First-principles data

an isolated pair of neutral Cr and Zr atoms (lowest electronic state found, classical scattering by the repulsive part of the potential, Cr striking Zr at rest, by laboratory energy) was studied in scalar-relativistic r2SCAN (remark: not checked against measurements), where its elastic stopping cross section at 157 eV equals 262 eV Å², its elastic stopping cross section at 471 eV equals 512 eV Å², its elastic stopping cross section at 1570 eV equals 964 eV Å² and its elastic stopping cross section at 4710 eV equals 1470 eV Å².

Within scalar-relativistic r2SCAN, the B + Al system (two neutral atoms in free space) (lowest-energy state found, classical scattering from the repulsive branch, B incident on Al at rest, as a function of laboratory energy) (remark: not checked against measurements) is found to have an elastic stopping cross section at 140 eV of 96.4 eV Å², an elastic stopping cross section at 420 eV of 139 eV Å², an elastic stopping cross section at 1401 eV of 182 eV Å² and an elastic stopping cross section at 4202 eV of 180 eV Å².

Within scalar-relativistic r2SCAN, the Ru + Bi system (two neutral atoms in free space) (lowest-energy state found, classical scattering from the repulsive branch, Bi incident on Ru at rest, as a function of laboratory energy) (remark: not checked against measurements) is found to have an elastic stopping cross section at 307 eV of 780 eV Å², an elastic stopping cross section at 920 eV of 1520 eV Å², an elastic stopping cross section at 3068 eV of 2900 eV Å² and an elastic stopping cross section at 9203 eV of 4880 eV Å².

an isolated pair of neutral O and Ta atoms (lowest electronic state found, classical scattering by the repulsive part of the potential, O striking Ta at rest, by laboratory energy) was studied in scalar-relativistic r2SCAN (remark: not checked against measurements), where its elastic stopping cross section at 109 eV equals 43.8 eV Å², its elastic stopping cross section at 327 eV equals 83.5 eV Å², its elastic stopping cross section at 1088 eV equals 147 eV Å² and its elastic stopping cross section at 3265 eV equals 215 eV Å².

an isolated pair of neutral Ne and K atoms (lowest electronic state found, classical scattering by the repulsive part of the potential, Ne striking K at rest, by laboratory energy) was studied in scalar-relativistic r2SCAN (remark: not checked against measurements), where its elastic stopping cross section at 152 eV equals 178 eV Å², its elastic stopping cross section at 455 eV equals 281 eV Å², its elastic stopping cross section at 1516 eV equals 437 eV Å² and its elastic stopping cross section at 4548 eV equals 525 eV Å².

the C + Co system (two neutral atoms in free space) (lowest-energy state found, classical scattering from the repulsive branch, Co incident on C at rest, as a function of laboratory energy) was studied in scalar-relativistic r2SCAN (remark: not checked against measurements), where its elastic stopping cross section at 591 eV equals 289 eV Å², its elastic stopping cross section at 1772 eV equals 523 eV Å², its elastic stopping cross section at 5907 eV equals 826 eV Å² and its elastic stopping cross section at 17720 eV equals 1020 eV Å².

the Na + La system (two neutral atoms in free space) (lowest-energy state found, classical scattering from the repulsive branch, La incident on Na at rest, as a function of laboratory energy) was studied in scalar-relativistic r2SCAN (remark: not checked against measurements), where its elastic stopping cross section at 704 eV equals 671 eV Å², its elastic stopping cross section at 2113 eV equals 1140 eV Å², its elastic stopping cross section at 7042 eV equals 1920 eV Å² and its elastic stopping cross section at 21126 eV equals 2710 eV Å².

the Li + Mn system (two neutral atoms in free space) (lowest-energy state found, classical scattering from the repulsive branch, Li incident on Mn at rest, as a function of laboratory energy) was studied in scalar-relativistic r2SCAN (remark: not checked against measurements), where its elastic stopping cross section at 113 eV equals 33.4 eV Å², its elastic stopping cross section at 338 eV equals 49.5 eV Å², its elastic stopping cross section at 1126 eV equals 66.8 eV Å² and its elastic stopping cross section at 3379 eV equals 74.6 eV Å².

Within scalar-relativistic r2SCAN, the He + Rh system (two neutral atoms in free space) (lowest-energy state found, classical scattering from the repulsive branch, Rh incident on He at rest, as a function of laboratory energy) (remark: not checked against measurements) is found to have an elastic stopping cross section at 2671 eV of 290 eV Å², an elastic stopping cross section at 8013 eV of 456 eV Å², an elastic stopping cross section at 26710 eV of 641 eV Å² and an elastic stopping cross section at 80129 eV of 687 eV Å².

Within scalar-relativistic r2SCAN, the F + Tl system (two neutral atoms in free space) (lowest-energy state found, classical scattering from the repulsive branch, Tl incident on F at rest, as a function of laboratory energy) (remark: not checked against measurements) is found to have an elastic stopping cross section at 1176 eV of 633 eV Å², an elastic stopping cross section at 3527 eV of 1150 eV Å², an elastic stopping cross section at 11758 eV of 1980 eV Å² and an elastic stopping cross section at 35273 eV of 2900 eV Å².

the P + As system (two neutral atoms in free space) (lowest-energy state found, classical scattering from the repulsive branch, As incident on P at rest, as a function of laboratory energy) was studied in scalar-relativistic r2SCAN (remark: not checked against measurements), where its elastic stopping cross section at 342 eV equals 483 eV Å², its elastic stopping cross section at 1026 eV equals 835 eV Å², its elastic stopping cross section at 3419 eV equals 1420 eV Å² and its elastic stopping cross section at 10257 eV equals 1980 eV Å².

the Ga + Sb system (two neutral atoms in free space) (lowest-energy state found, classical scattering from the repulsive branch, Ga incident on Sb at rest, as a function of laboratory energy) was studied in scalar-relativistic r2SCAN (remark: not checked against measurements), where its elastic stopping cross section at 157 eV equals 325 eV Å², its elastic stopping cross section at 472 eV equals 630 eV Å², its elastic stopping cross section at 1573 eV equals 1180 eV Å² and its elastic stopping cross section at 4718 eV equals 1850 eV Å².

the Ti + Hf system (two neutral atoms in free space) (lowest-energy state found, classical scattering from the repulsive branch, Hf incident on Ti at rest, as a function of laboratory energy) was studied in scalar-relativistic r2SCAN (remark: not checked against measurements), where its elastic stopping cross section at 473 eV equals 631 eV Å², its elastic stopping cross section at 1419 eV equals 1210 eV Å², its elastic stopping cross section at 4729 eV equals 2290 eV Å² and its elastic stopping cross section at 14187 eV equals 3680 eV Å².

the Ti + Rh system (two neutral atoms in free space) (lowest-energy state found, classical scattering from the repulsive branch, Rh incident on Ti at rest, as a function of laboratory energy) was studied in scalar-relativistic r2SCAN (remark: not checked against measurements), where its elastic stopping cross section at 315 eV equals 495 eV Å², its elastic stopping cross section at 945 eV equals 967 eV Å², its elastic stopping cross section at 3150 eV equals 1840 eV Å² and its elastic stopping cross section at 9449 eV equals 2840 eV Å².

the O + Sb system (two neutral atoms in free space) (lowest-energy state found, classical scattering from the repulsive branch, Sb incident on O at rest, as a function of laboratory energy) was studied in scalar-relativistic r2SCAN (remark: not checked against measurements), where its elastic stopping cross section at 861 eV equals 554 eV Å², its elastic stopping cross section at 2583 eV equals 977 eV Å², its elastic stopping cross section at 8610 eV equals 1600 eV Å² and its elastic stopping cross section at 25831 eV equals 2180 eV Å².

Within scalar-relativistic r2SCAN, the He + Ti system (two neutral atoms in free space) (lowest-energy state found, classical scattering from the repulsive branch, Ti incident on He at rest, as a function of laboratory energy) (remark: not checked against measurements) is found to have an elastic stopping cross section at 1296 eV of 231 eV Å², an elastic stopping cross section at 3888 eV of 319 eV Å², an elastic stopping cross section at 12959 eV of 397 eV Å² and an elastic stopping cross section at 38877 eV of 373 eV Å².

the Ar + Os system (two neutral atoms in free space) (lowest-energy state found, classical scattering from the repulsive branch, Os incident on Ar at rest, as a function of laboratory energy) was studied in scalar-relativistic r2SCAN (remark: not checked against measurements), where its elastic stopping cross section at 576 eV equals 689 eV Å², its elastic stopping cross section at 1729 eV equals 1300 eV Å², its elastic stopping cross section at 5762 eV equals 2370 eV Å² and its elastic stopping cross section at 17286 eV equals 3670 eV Å².

an isolated pair of neutral H and Cr atoms (lowest electronic state found, classical scattering by the repulsive part of the potential, H striking Cr at rest, by laboratory energy) was studied in scalar-relativistic r2SCAN (remark: not checked against measurements), where its elastic stopping cross section at 102 eV equals 2.97 eV Å², its elastic stopping cross section at 306 eV equals 4.05 eV Å², its elastic stopping cross section at 1019 eV equals 4.43 eV Å² and its elastic stopping cross section at 3058 eV equals 3.68 eV Å².

Within scalar-relativistic r2SCAN, the Al + Xe system (two neutral atoms in free space) (lowest-energy state found, classical scattering from the repulsive branch, Xe incident on Al at rest, as a function of laboratory energy) (remark: not checked against measurements) is found to have an elastic stopping cross section at 587 eV of 745 eV Å², an elastic stopping cross section at 1760 eV of 1240 eV Å², an elastic stopping cross section at 5866 eV of 2060 eV Å² and an elastic stopping cross section at 17598 eV of 2890 eV Å².

Within scalar-relativistic r2SCAN, the Cl + Sb system (two neutral atoms in free space) (lowest-energy state found, classical scattering from the repulsive branch, Sb incident on Cl at rest, as a function of laboratory energy) (remark: not checked against measurements) is found to have an elastic stopping cross section at 443 eV of 694 eV Å², an elastic stopping cross section at 1330 eV of 1230 eV Å², an elastic stopping cross section at 4435 eV of 2120 eV Å² and an elastic stopping cross section at 13304 eV of 3070 eV Å².

the Ge + Ru system (two neutral atoms in free space) (lowest-energy state found, classical scattering from the repulsive branch, Ru incident on Ge at rest, as a function of laboratory energy) was studied in scalar-relativistic r2SCAN (remark: not checked against measurements), where its elastic stopping cross section at 239 eV equals 501 eV Å², its elastic stopping cross section at 717 eV equals 957 eV Å², its elastic stopping cross section at 2392 eV equals 1730 eV Å² and its elastic stopping cross section at 7175 eV equals 2800 eV Å².

an isolated pair of neutral Ca and Sn atoms (lowest electronic state found, classical scattering by the repulsive part of the potential, Ca striking Sn at rest, by laboratory energy) was studied in scalar-relativistic r2SCAN (remark: not checked against measurements), where its elastic stopping cross section at 134 eV equals 237 eV Å², its elastic stopping cross section at 401 eV equals 417 eV Å², its elastic stopping cross section at 1338 eV equals 716 eV Å² and its elastic stopping cross section at 4013 eV equals 1070 eV Å².

Within scalar-relativistic r2SCAN, the Al + Sc system (two neutral atoms in free space) (lowest-energy state found, classical scattering from the repulsive branch, Sc incident on Al at rest, as a function of laboratory energy) (remark: not checked against measurements) is found to have an elastic stopping cross section at 267 eV of 405 eV Å², an elastic stopping cross section at 800 eV of 656 eV Å², an elastic stopping cross section at 2666 eV of 950 eV Å² and an elastic stopping cross section at 7999 eV of 1250 eV Å².

Within scalar-relativistic r2SCAN, an isolated pair of neutral Na and Pb atoms (lowest electronic state found, classical scattering by the repulsive part of the potential, Na striking Pb at rest, by laboratory energy) (remark: not checked against measurements) is found to have an elastic stopping cross section at 111 eV of 79.4 eV Å², an elastic stopping cross section at 333 eV of 144 eV Å², an elastic stopping cross section at 1111 eV of 244 eV Å² and an elastic stopping cross section at 3333 eV of 363 eV Å².